First-principles data

Crystal; Symmetry; System; Theory; Remark; Result
Ag3Cu3Bi2; Pmm2; -; PET-OMat-S (machine-learned potential); -; lowest q = 0 optical phonon frequency ν_opt (minus sign if imaginary) 44.15 cm^-1
CdCrSeTe; R3m, rhombohedral; -; PET-OMat-S (machine-learned potential); -; lowest q = 0 optical phonon frequency ν_opt (minus sign if imaginary) 31.47 cm^-1
Pt3NiAl4; R3, rhombohedral; +1% biaxial strain in the (0001) plane; EAM (force field); -; lowest q = 0 optical phonon frequency ν_opt (minus sign if imaginary) 50.98 cm^-1
L12 LuAl3; -; +1% biaxial strain in the (001) plane; PET-OMAD-S (machine-learned potential); -; lowest q = 0 optical phonon frequency ν_opt (minus sign if imaginary) 146.6 cm^-1
BaCa2Sb2; Cmc21, orthorhombic; -; MACE-MPA-0 (machine-learned potential); -; lowest q = 0 optical phonon frequency ν_opt (minus sign if imaginary) 51.09 cm^-1
SnSi5C6; P3m1; -; PET-OMat-S (machine-learned potential); -; lowest q = 0 optical phonon frequency ν_opt (minus sign if imaginary) 93.24 cm^-1
GeSiC2; R3m; -; DFT (PBEsol); -; lowest q = 0 optical phonon frequency ν_opt (minus sign if imaginary) 202.9 cm^-1
NiSi2; Fm-3m; +2% uniaxial strain along [111]; GFN1-xTB (tight binding); -; lowest q = 0 optical phonon frequency ν_opt (minus sign if imaginary) 160.6 cm^-1
SnGeO2; P4/nmm; +1.5% biaxial strain in the (001) plane; rev-vdW-DF2; -; lowest q = 0 optical phonon frequency ν_opt (minus sign if imaginary) -72.41 cm^-1
RhNiAl2; P4/mmm, tetragonal; -; r2SCAN meta-GGA; -; lowest q = 0 optical phonon frequency ν_opt (minus sign if imaginary) 161.3 cm^-1
LaYAl2O6; R32, rhombohedral; +1.2% uniaxial strain along [11-20]; r2SCAN meta-GGA; doubtful: the cells may differ in a second way, such as a distortion that only some of them made, so their differences needn't come from the stated change; "lowest q = 0 optical phonon frequency ν_opt (minus sign if imaginary) -85.82 cm^-1; average ε∞ 4.154"
MgZnO2; Cm; at 6 GPa; DFT (PBEsol); -; lowest q = 0 optical phonon frequency ν_opt (minus sign if imaginary) 102.3 cm^-1
Al2PSb; R3m, rhombohedral; -0.8% biaxial strain in the (11-20) plane; PET-OMAD-S (machine-learned potential); -; lowest q = 0 optical phonon frequency ν_opt (minus sign if imaginary) 66.74 cm^-1
Mg2Zn3O5; Cm, monoclinic; -; MACE-MPA-0 (machine-learned potential); -; lowest q = 0 optical phonon frequency ν_opt (minus sign if imaginary) 105.4 cm^-1
BAlNSb; Pmm2, orthorhombic; -; PET-MAD-S 1.6 (machine-learned potential); -; lowest q = 0 optical phonon frequency ν_opt (minus sign if imaginary) 120.7 cm^-1
NbSi; Cmmm; -; DFT-LDA; -; lowest q = 0 optical phonon frequency ν_opt (minus sign if imaginary) -79.90 cm^-1
WSe2; -; ultrathin sheet, -0.5% biaxial strain in its plane; SevenNet-l3i5 (machine-learned potential); -; lowest q = 0 optical phonon frequency ν_opt (minus sign if imaginary) 129.0 cm^-1
Ga2CS; P3m1, trigonal; +2.4% biaxial strain in the (10-10) plane; DFT (PBEsol); -; lowest q = 0 optical phonon frequency ν_opt (minus sign if imaginary) 97.67 cm^-1
SiGe; Amm2, orthorhombic; -; DFT (PBE); -; lowest q = 0 optical phonon frequency ν_opt (minus sign if imaginary) 74.35 cm^-1
Pb2BiPS6; C2/m, monoclinic; -; PET-OMat-S (machine-learned potential); -; lowest q = 0 optical phonon frequency ν_opt (minus sign if imaginary) -92.62 cm^-1
MnCdTe2; P-3m1, trigonal; -; RPBE; -; lowest q = 0 optical phonon frequency ν_opt (minus sign if imaginary) 54.90 cm^-1
SnSSe; P2/m, monoclinic; +3% uniaxial strain along [001]; PBE+D3; -; lowest q = 0 optical phonon frequency ν_opt (minus sign if imaginary) 63.83 cm^-1
PbSnO3; P4mm, tetragonal; on the lattice of PbTiO3; DFT (PBEsol); -; "lowest q = 0 optical phonon frequency ν_opt (minus sign if imaginary) 54.13 cm^-1; average ε∞ 5.886; long-wavelength index of refraction (isotropic average) 2.426; birefringence Δn (ne − no) -0.083"
wurtzite BP; -; +1.5% uniaxial strain along [11-20]; GFN1-xTB (tight binding); -; lowest q = 0 optical phonon frequency ν_opt (minus sign if imaginary) 190.7 cm^-1